crystal  space group  functional  result
C6H8N4S  #14  G0W0@r2SCAN  calculated minimum direct gap minus fundamental gap from G0W0, excluding exciton binding 0.00 eV
(110)-oriented WMo3 surface  #225  LDA  γ_surf 3.33 J m⁻²
(114)-oriented LiGa3As2Te2 surface  #115  r2SCAN+rVV10  γ_surf 0.59 J m⁻²
KAsSe2  #9  a fit to the RPA's screening (on r2SCAN's bands)  inverse screening length 1.15 Å⁻¹